Calculated properties

crystal & case & method & remark & result \\
\hline
polar orthorhombic (Pca21) Hf0.5Zr0.5O2 with La on 12.5% of the cation sites, Ti on 6.25% of the cation sites and compensating vacancies on 3.12% of the O sites & stress-free, one quasi-random Hf13Zr13La4Ti2O62 cell & HSE06 on r2SCAN+rVV10 geometries & not checked against measurements & calculated E$_g$ (counting any defect levels) 4.4 eV \\
O-deficient, In-doped monoclinic ZrO$_2$ (P21/c), 12.5% of cation sites holding In and 3.12% of O sites empty for charge neutrality & relaxed lattice parameters and positions (zero stress), one Zr$_{28}$In$_4$O$_{62}$ SQS, no configurational averaging & HSE06 & not checked against measurements & calculated E$_g$ (counting any defect levels) 5.1 eV \\
polar orthorhombic (Pca21) ZrO2 & (011) film at +3% biaxial strain & HSE06 on r2SCAN+rVV10 geometries & not checked against measurements & calculated E$_g$ 5.5 eV \\
O-deficient, Ba-doped monoclinic ZrO$_2$ (P21/c), 6.25% of cation sites holding Ba and 3.12% of O sites empty for charge neutrality & relaxed lattice parameters and positions (zero stress), one Zr$_{30}$Ba$_2$O$_{62}$ SQS, no configurational averaging & HSE06 & not checked against measurements & calculated E$_g$ (counting any defect levels) 5.3 eV \\